Formula	Space group	System	Functional	N(EF) [states/(eV atom)]
Ag	Fm-3m	free-standing 0.44 nm thick (110) film, 3 atomic layers	PBEsol on rescaled r2SCAN geometries	0.298
Ru	P63/mmc	randomly placed interstitial O atoms, 6.2 per 100 lattice sites	DFT-PBEsol	0.79
cubic Cu	No. 225	suspended (111)-oriented film, 1.86 nm in thickness,, thickness of 9 atomic planes	RPBE on rescaled r2SCAN geometries	0.324
Nb	Im-3m	free-standing 0.7 nm thick (110) film, 3 atomic layers	RPBE on rescaled r2SCAN geometries	1.32
cubic Au	No. 225	free-standing [111] nanowire (d = 1.47 nm), 69 atoms per unit cell	DFT-r2SCAN	0.348
cubic W	No. 229	free-standing [111] nanowire (d = 0.94 nm), 12 atoms per unit cell	PBEsol + non-self-consistent spin-orbit coupling on rescaled r2SCAN geometries	1.06
hexagonal Os	No. 194	suspended (0001)-oriented film, 2.38 nm in thickness,, thickness of 11 atomic planes	PBEsol on rescaled r2SCAN geometries	0.696
cubic AlNi	No. 221	N atoms dispersed at random in the lattice interstices, 6.1 defects per 100 lattice sites	DFT-PBEsol	0.37